orthorhombic YPdAu₂ [Fmmm, No. 69] was studied in r2SCAN meta-GGA, where its electrons per atom (filled shells, Y 4d) equals 2.2, its band centre from the Fermi level (filled shells, Y 4d) equals -3.25 eV, its electrons per atom (filled shells, Pd 4d) equals 9.4, its band centre from the Fermi level (filled shells, Pd 4d) equals -2.96 eV, its electrons per atom (filled shells, Au 5d) equals 9.6 and its band centre from the Fermi level (filled shells, Au 5d) equals -4.84 eV.